Simulation summary

* one W atom replacing one Al atom 4.0 Å under the Al-terminated (110) face of Al3Ta: rev-vdW-DF2 (remark: this method missed its lab check on pure metals) substitution energy (W taken from solid W, Al returned to solid Al) 1.60 eV
* interstitial proton attached to O at the 180° domain wall lying in the (010) plane of the polar o-phase (Pca2₁) of HfO2, reversal of the tetragonal pattern with no offset of the polar layers, giving a local Pbca motif, +1 charge state, defect at (0.25, 0.25, 0.25) referred to the nonpolar parent lattice, oxygen site with 4-fold coordination, wall coverage of one defect per 53 Å²: PBEsol on r2SCAN+rVV10 geometries (remark: not checked against measurements; the proton changes its anion as the wall passes; uncorrected for its images' field, which can attract the wall) size of its energy difference between the two domains 0.001 eV
* AlN, (C_N + H_i) complex, charge +1, spin 1/2, about Cs symmetry, nucleus: N with 4 Al at 1.84 to 1.92 Å, 3.18 Å from the atom with the most spin: DD-PBE0 on HSE06 geometries isotropic ¹⁴N hyperfine coupling a 2.86 MHz, axial ¹⁴N hyperfine coupling b (A∥ = a + 2b) 2.73 MHz, quadrupole coupling eQVzz/h of ¹⁴N 0.33 MHz, net spin on the atom (in its Voronoi cell) 0.048 electrons
* β-PbLi (space group Pm-3m), (110) single crystal, in-plane transport perpendicular to [001], fully diffuse surface scattering (p = 0): PBEsol + a Boltzmann size-effect model (remark: not checked against measurements; its bulk resistivity comes from a calculation that missed its lab check; the phonons aren't converged; the lattice has imaginary phonons at 295 K in one or more functionals) square-wire resistivity at 295 K (5 nm wide) 32.6 μΩ cm, square-wire resistivity at 295 K (10 nm wide) 21.9 μΩ cm, square-wire resistivity at 295 K (20 nm wide) 16.9 μΩ cm